Computed values

At the SG4 level, Mg2Cd4AlGa intermetallic [Amm2] (1 + 1 superlattice) (remark: doubtful: it includes the strain energy of another functional's geometry) shows a formation enthalpy of 0.0 eV per atom.
According to LAK, Fe2CoAl4 intermetallic [I4/mmm] (remark: doubtful: it includes the strain energy of another functional's geometry) has a formation enthalpy of 0.0 eV per atom.
According to PET-MAD-S 1.6 (machine-learned potential), MAX-phase V2CGe has a cell volume per atom of 12 Å^3/atom.
According to r2SCAN+rVV10, TiNb intermetallic [P-6m2] (1 + 1 superlattice) has a density of states within about 0.4 eV of the Fermi energy of 1.275 states/eV per atom.
According to HSE, NaLiTi2S4 (sodium lithium titanium sulfide) [P2_1/m] (2 + 2 superlattice) has a theoretical energy band gap of 0.0 eV.
At the LDA level, ZnWN2 (zinc tungsten nitride) [P6_3mc] shows a density of states within about 0.4 eV of the Fermi energy of 0.053 states/eV per atom.
According to GGA-PBEsol, Sc4RuCo intermetallic [I422] has a density of states within about 0.4 eV of the Fermi energy of 1.022 states/eV per atom.
At the HSE level, CsRbMgCdSb2 [Pmm2] (1 + 1 superlattice) shows a bulk modulus B_0 of 18 GPa.